First-principles data

Within r2SCAN meta-GGA, Mg$_{2}$NiRh$_{2}$PdZn$_{2}$ [P$\bar{4}$m2, no. 115] is found to have a Zn-site V$_{zz}$ of -0.31 ×10²¹ V/m², a η of the EFG at Zn of 0.86, a magnitude of e²qQ/h at the Zn site of 0.908 MHz and a highest ν$_{NQR}$(Zn) of 0.246 MHz.

Cu$_{3}$RuO$_{6}$ [R$\bar{3}$, no. 148] was studied in r2SCAN meta-GGA, where its J$_{s}$ equals 0.12 T and its spin polarization P at the Fermi energy equals -93 %.

Within r2SCAN meta-GGA, ordered W$_{0.5}$Mo$_{0.5}$Rh [Pmm2, no. 25] is found to have an electronic DOS at the Fermi energy of 0.71 per eV per atom.

MnCu$_{6}$Zn [C2/m, no. 12] was studied in r2SCAN meta-GGA, where its bulk modulus B$_{0}$ equals 143 GPa.

Within r2SCAN+rVV10, C$_{9}$H$_{11}$NO$_{5}$S [P2$_{1}$, no. 4] is found to have a m$_{e}$* along a of 2.9 m_e and an effective electron mass in the b direction of 8.6 m_e.

Mg$_{4}$PtAu [P4/mmm, no. 123] was studied in r2SCAN meta-GGA, where its electronic DOS at the Fermi energy equals 0.35 per eV per atom.

Sr$_{6}$Ag$_{2}$Al [Fmmm, no. 69] was studied in r2SCAN meta-GGA, where its E$_{f}$ equals -0.15 eV per atom.

In$_{6}$Te$_{7}$ [P2$_{1}$/m, no. 11] was studied in r2SCAN+rVV10, where its mean Bader charge on indium atoms equals 0.76 e and its mean Bader charge on tellurium atoms equals -0.65 e.

Within r2SCAN meta-GGA, NiIr$_{4}$ [I4/m, no. 87] (remark: metallic, and in good metals electrons carry most of the heat) is found to have a B/G ratio of 1.81, a longitudinal speed of sound of 5.38 km s⁻¹, a transverse acoustic velocity of 3.03 km s⁻¹, an average sound speed v$_{avg}$ of 3.38 km s⁻¹, a Debye temp. of 421 K and a κ$_{min}$ of 1.1 W/m·K.

Within r2SCAN meta-GGA, Sr3CaCu2O6 [Cm] is found to have an elastic stiffness C11 of 219 GPa, an elastic stiffness C12 of 92.1 GPa, an elastic stiffness C13 of 61.4 GPa, an elastic stiffness C22 of 225 GPa, an elastic stiffness C23 of 53.3 GPa and an elastic stiffness C33 of 168 GPa.

RbLaP2S6 [P21/c] was studied in r2SCAN+rVV10, where its cell volume per atom equals 25.0 Å^3/atom.

IrCu$_{5}$Ga$_{2}$ [Pbam, no. 55] was studied in r2SCAN meta-GGA, where its ⟨V$_{Bader}$⟩(Ir) equals 18.3 Å3, its ⟨V$_{Bader}$⟩(Cu) equals 11.6 Å3 and its ⟨V$_{Bader}$⟩(Ga) equals 11.9 Å3.